1. amorphous SiO2 with 4.1 OH per nm², reaction O-H* + O-HfI3* → (O)2HfI2* + HI (later ligand exchange; following O-H* + HfI4 → O-HfI3* + HI; the grafted Hf is bonded to one O and one OH of the surface), 1.45 nm² cell: r2SCAN+rVV10 (remark: not checked against measurements; one patch of a glass that a learned potential made) reaction energy (to the separated products) 0.67 eV, reaction energy (to the separated products, at the best site found) 0.60 eV, reaction energy (to the adsorbed products, before desorption) 0.24 eV, desorption energy of the gaseous product 0.44 eV